Simulation summary

harmonic transition-state theory on rev-vdW-DF2 gives the reaction Rh(CH2CHCHCH2)(Cp)* → Rh(Cp)* + CH2CHCHCH2* on Rh(211) (remark: this method missed its lab check on barriers; DFT didn't follow the whole path) a log10 k_fwd (s⁻¹) at 200 °C of 12.5, a log10 k_fwd (s⁻¹) at 300 °C of 12.6, a log10 k_fwd (s⁻¹) at 400 °C of 12.7, a log10 of the reverse reaction rate per site in s⁻¹ at unit coverages and 300 °C of 0.8 and a log10 of the reactive sticking coefficient at 300 °C of 0.0.
harmonic transition-state theory on rev-vdW-DF2 gives CH₃N(C)CH₂CNC* → CH₃N(C)CH₂C* + CN* on Ni(111) (remark: this method missed its lab check on barriers) a log10 k_fwd (s⁻¹) at 200 °C of 8.8, a log10 k_fwd (s⁻¹) at 300 °C of 9.6, a log10 k_fwd (s⁻¹) at 400 °C of 10.2 and a log10 of the reverse reaction rate per site in s⁻¹ at unit coverages and 300 °C of 5.6.